Simulation summary

formula & symmetry & system & method & remark & mean electron mass [m_e] \\
\hline
Si2ZrGeO8 & I-42m & - & DFT (r2SCAN) & - & 0.38 \\
NbI5 & P-1 & 6 GPa & HSE06+D3(BJ) & doubtful & 1.30 \\
GaAl5P4As2 & Cm & +2% biaxial strain in the (001) plane, other dimensions held & DFT (LDA) & - & 0.21 \\
Zn4O3S & I-42m & - & DFT-PBEsol & - & 0.12 \\
BiAlO3 & R3c & on the lattice of BiFeO3 & r2SCAN+rVV10 & - & 0.37 \\
SnO & Cmce & - & r2SCAN+rVV10 & - & 0.30 \\
RbNa2Au3BiP & R3m & - & DFT (r2SCAN) & doubtful & 0.24 \\
BaSrZr2O6 & Imm2 & - & DFT-PBEsol & - & 0.65 \\
Ba2CN2H2 & P-3m1 & - & DFT (r2SCAN) & - & 1.01 \\
S & C2/c & +4.5% shear strain between [010] and [001] & DFT (r2SCAN) & - & 0.55 \\
YLuH2O2S2 & Pm & (001) plane strained biaxially by +1.2% & hybrid DFT (HSE06) & - & 1.28 \\
Ge5S2Se2Te & R3m & - & DFT-PBEsol & doubtful: it relaxed to a cell whose proportions differ from the given one's by over 8% & 0.13 \\
C4H10N2S4 & P2_1/c & +4.5% shear, axes [010] and [001] & HSE06+D3(BJ) & - & 1.24 \\
TaO2 & I4_1/a & - & r2SCAN+SOC & - & 1.67 \\
HfPtS4 & P1 & - & r2SCAN+D3(BJ) & - & 0.79 \\
C5N4 & R3c & 2 GPa & HSE06+D3 & - & 1.79 \\